H6NaOsSc in F-43m, cubic, at 8 GPa by LDA -> volume 7.6 A^3/atom
CuHfRh2 in P4/mmm, tetragonal by LDA -> volume 14.0 A^3/atom